DFT results

amorphous InGaZnO$_4$, In atom (neighbours O at 2.14, 2.15, 2.16, 2.18, 2.19 and 2.20 Å; nearest metal Zn at 2.95 Å; 3.23 Å from the defect) at an O vacancy with one H 2.7 Å away (charge 0; as H on metal; the missing O was bonded to 1 In, 1 Ga and 1 Zn; the metals nearest to the vacant site are In at 2.0 Å, Zn at 2.1 Å, Zn at 2.3 Å, Zn at 3.1 Å and In at 3.2 Å) by DFT-r2SCAN (remark: a learned potential made the glass; the structure isn't a minimum in HSE06; it may ionize in a larger cell; this form is never the stable one in HSE06) => site-projected s spin magnetisation (PAW sphere) 0.004 electrons, l = 1 projected spin population in the atom's PAW augmentation sphere 0.000 electrons, d contribution to the atomic spin moment inside the PAW sphere 0.000 electrons